Within PBE, Hf2As2S (space group P-3m1) (remark: without LO-TO splitting) is found to have a highest Γ-point phonon frequency of 265 1/cm.
Within LDA, a two-dimensional crystal of Cl2 Co1 (+3.6% in-plane biaxial strain) (remark: without LO-TO splitting) is found to have a highest Γ-point phonon frequency of 245 1/cm.